r2SCAN+rVV10 gives the (100) surface of AsSbTe3 (No. 12) a surface energy per unit area of 0.21 J m⁻².
DFT-r2SCAN predicts that the (10-11) surface of Ni6Si4Tm (No. 187) (nonmagnetic calculation) has a surface energy per unit area of 1.91 J m⁻².